Simulation summary

AgKO$_4$S (space group P31c) was studied in DFT-r2SCAN, where its r2SCAN E$_g$ w/o SOC equals 3.10 eV.
Within r2SCAN+U, K3ZnNi2F9 (space group P4/mmm) is found to have a shortest Ni–F distance of 2.00 angstrom, a shortest Zn–F distance of 2.01 angstrom and a shortest K–F distance of 2.84 angstrom.
Within r2SCAN+U+rVV10, Br$_8$Sn$_2$TlV (space group P$\bar{1}$) is found to have a m$_e$* at 2° from b of 1.9 m_0 and an effective electron mass at 5° to the c direction of 20 m_0.
Within DFT-r2SCAN, Ta5RhIr4 (space group P4/mmm) is found to have an elastic constant C$_{11}$ of 459 GPa, an elastic constant C$_{12}$ of 175 GPa, an elastic constant C$_{13}$ of 210 GPa, an elastic constant C$_{33}$ of 484 GPa, an elastic constant C$_{44}$ of 135 GPa and an elastic constant C$_{66}$ of 50.7 GPa.
Within DFT-r2SCAN, Ba3SrCa4 (space group I4/mmm) is found to have a Ba 5d projected DOS at the Fermi level (states/eV per Ba atom) of 1.57, a Sr 4d projected DOS at the Fermi level (states/eV per Sr atom) of 1.18 and a Ca 3d projected DOS at the Fermi level (states/eV per Ca atom) of 0.61.
Within DFT-r2SCAN, V2CSb (space group R-3m) is found to have a reflectance (λ = 450 nm) of 46 %, a reflectance (λ = 550 nm) of 59 %, a reflectance (λ = 633 nm) of 63 % and a reflectance (λ = 650 nm) of 64 %.
Within DFT-r2SCAN, calcium copper selenite (space group C2/c) is found to have a distance to the convex hull of 4 meV atom⁻¹, an atomisation energy per atom of 4.22 eV atom⁻¹ and a ρ$_{calc}$ of 4.19 g cm⁻³.
Cr3NiB2 (space group Fmm2) was studied in DFT-r2SCAN, where its mean atoms-in-molecules (AIM) charge on Cr equals 0.67 e, its mean atoms-in-molecules (AIM) charge on Ni equals -0.26 e and its mean atoms-in-molecules (AIM) charge on B equals -0.87 e.
Ta2W3Mo2 (space group R-3m) was studied in DFT-r2SCAN, where its colour parameter L* equals 80, its CIELAB a* equals 1, its CIE b* equals 3 and its CIELAB chroma equals 3.
Within DFT-HSE06, triclinic Na$_{2}$CeCuCl$_{8}$ (space group P-1) is found to have a calculated E$_g$ (direct) of 2.39 eV.
AgMgSn$_2$Sr (space group I$\bar{4}$m2) was studied in DFT-r2SCAN, where its Bader volume averaged over Sr sites equals 21.3 Å³, its Bader volume averaged over Mg sites equals 7.7 Å³, its Bader volume averaged over Ag sites equals 26.9 Å³ and its Bader volume averaged over Sn sites equals 38.4 Å³.
Within DFT-r2SCAN, MnNbTi$_2$ (space group P4/mmm) is found to have a real part of the dielectric constant at a wavelength of 633 nm of 4.4 and an Im(ε) at 633 nm of 28.
Within r2SCAN+U, BCr$_3$O$_6$ (space group Pnma) is found to have an elastic constant C$_{11}$ of 349 GPa, an elastic constant C$_{12}$ of 135 GPa, an elastic constant C$_{13}$ of 146 GPa, an elastic constant C$_{22}$ of 367 GPa, an elastic constant C$_{23}$ of 159 GPa and an elastic constant C$_{33}$ of 380 GPa.
Within DFT-r2SCAN, Al$_2$AuLaPd (space group P4/nmm) is found to have a reflectance (λ = 450 nm) of 49 %, a reflectance (λ = 550 nm) of 51 %, a reflectance (λ = 633 nm) of 58 % and a reflectance (λ = 650 nm) of 59 %.
MgRhAs (space group P-62m) was studied in DFT-r2SCAN, where its interband ε$_2$ at 3 eV equals 11 and its interband ε$_2$ at 5 eV equals 9.1.
Within r2SCAN+rVV10 shifted to the HSE06 gap, C$_{12}$H$_{23}$PSe (space group P$\bar{1}$) is found to have an index of refraction at 589 nm along a principal axis tilted 15° from b of 1.70, a principal index of refraction at λ = 589 nm with vibration direction 41° from c of 1.72 and a n (λ = 589 nm, E nearly ⊥ bc) of 1.81.
Within DFT-r2SCAN, In$_4$Rh$_5$Y (space group P4/mmm) is found to have a calculated bandgap of 0.00 eV.
MgPd$_6$Te$_2$ (space group P$\bar{6}$2m) was studied in DFT-r2SCAN, where its elastic constant C$_{11}$ equals 162 GPa, its elastic constant C$_{12}$ equals 113 GPa, its elastic constant C$_{13}$ equals 115 GPa, its elastic constant C$_{33}$ equals 115 GPa and its elastic constant C$_{44}$ equals 29.8 GPa.
Within DFT-r2SCAN, MgIn5Sn (space group P4/mmm) is found to have a mean atoms-in-molecules (AIM) charge on Mg of 1.42 e, a mean atoms-in-molecules (AIM) charge on In of -0.26 e and a mean atoms-in-molecules (AIM) charge on Sn of -0.12 e.
CmAsO4 (space group I41/a) was studied in DFT-r2SCAN, where its occupation n_4p per As atom equals 1.2, its centre of gravity of the occupied As 4p states with respect to the top of the valence band equals -5.14 eV, its occupation n_2p per O atom equals 4.9 and its centre of gravity of the occupied O 2p states with respect to the top of the valence band equals -2.72 eV.
Within DFT-r2SCAN, BaIn$_2$Pd$_3$ (space group P6/mmm) is found to have a main component V$_{zz}$ of the EFG tensor at Ba of 7.99 ×10²¹ V/m², a η of the EFG at Ba of 0.00, a Ba quadrupolar coupling constant C$_Q$ (absolute value) of 45.6 MHz, a maximum barium nuclear quadrupole resonance (NQR) frequency of 22.8 MHz, a main component V$_{zz}$ of the EFG tensor at Pd of 5.41 ×10²¹ V/m² and a η of the EFG at Pd of 0.81.
Within r2SCAN+rVV10, AlCs$_6$K$_3$Sb$_4$ (space group P6$_3$/mmc) is found to have an elastic constant C$_{11}$ of 29.7 GPa, an elastic constant C$_{12}$ of 10.1 GPa, an elastic constant C$_{13}$ of 9.0 GPa, an elastic constant C$_{33}$ of 27.3 GPa and an elastic constant C$_{44}$ of 7.9 GPa.
Cu$_2$Pd$_2$V (space group C2/m) was studied in DFT-r2SCAN, where its logarithmic volume derivative of the magnetic moment equals 3.30 and its inverse volume compressibility equals 166 GPa.
Within DFT-r2SCAN, GaMg$_2$Zn (space group P2$_1$/m) is found to have a plasma frequency of 6.86 eV, a square root of the mean-square Fermi velocity of 11.1 ×10⁵ m/s, a figure of merit ρ$_{0λ}$ of 12.3 ×10⁻¹⁶ Ω m², a min. plasma freq. of 4.76 eV, a max. plasma freq. of 8.37 eV and a resistivity scaling figure of merit ρλ for the best axis of 9.20 ×10⁻¹⁶ Ω m².